First-principles data

AgAuZnSiTe₄ (#82)
functional: DFT (PBEsol)
computed band gap: 0.00 eV

Cu₅Sn (#65), under 12 GPa pressure
functional: GAM
computed band gap: 0.00 eV
experiment: Cu5Sn (phase not stated) at ambient pressure: band gap 0 eV (metallic, no gap)

CaZnSi (#194), (0001) biaxial strain, ε = -2.25%
functional: r2SCAN meta-GGA
computed band gap: 0.00 eV

2H-cuprous aluminate
functional: r2SCAN+D4
computed band gap: 2.26 eV